Computed values

| compound | symmetry | functional | energy of mixing from K3Ag3Sb2 and Rb3Ag3Sb2 in the R-3m structure [meV/atom] |
|---|---|---|---|
| RbK2Ag3Sb2 | R-3m, #166 | rev-vdW-DF2 | -13.10 |